DFT results

W2MoReS8 in Imm2, uniaxially strained by -3.6% along [100] by PBE+D3(BJ) => electronic DOS in a window of about ±0.4 eV centered on the Fermi energy 0.204 states/eV per atom, strain energy per atom 15.31 meV per atom, uniaxial normal stress (compression negative) -8.401 GPa